Simulation summary

When gaseous (SiCl3)2O⁺ (doublet, cation of: hexachlorodisiloxane) is calculated with ωB97X-D3(BJ), the shortest Si–Cl bond length is 1.979 Å, the maximum bond length d_max(Si–Cl) is 2.150 Å and the r(Si–O) is 1.615 Å.